DFT results

We ran DFT (PBE) on tetragonal TiCoNiSi₆ in #107 and found that its lattice parameter along the a axis is 3.658 Å, its lattice constant c is 19.19 Å, its calculated density is 4.319 g/cm^3, its ⟨dNN⟩ is 2.355 Å, its shortest Co–neighbor distance in the first coordination shell is 2.273 Å and its longest Co–neighbour distance in the first coordination sphere is 2.345 Å.
We ran DFT (PBE) on hexagonal BaNi₉As₅ in #194 and found that its heat of formation is -0.46 eV/atom.
We ran EAM (force field) on cubic TiW in #221 (remark: without LO-TO splitting) and found that its maximum zone-center phonon frequency (no LO-TO splitting) is 251 cm⁻¹.
When monoclinic ordered ZrTa₀.₅Nb₀.₅Si₂ in #10 (+2% biaxial strain in (100), no Poisson relaxation) is calculated with optB88-vdW, the N(E) within ~0.2 eV of EF is 0.617 states/eV per atom.